Simulation summary

When PdHf₂N (space group R3m, No. 160) is calculated with DFT-HSE06, the average volume per atom is 15.2 A^3/atom.